DFT results

## monoclinic zirconium(IV) oxide (P2_1/c, #14), lanthanum–lanthanum complex (La_Zr–La_Zr), charge -1, spin 1/2, about C1 symmetry, nucleus: Zr with 7 O at 2.07 to 2.20 Å, 2.18 Å from the atom with the most spin
DD-PBE0 on HSE06 geometries results
remark: this charge is never the stable one; the sign means little, as η is near 1
CQ(⁹¹Zr): -28.3 MHz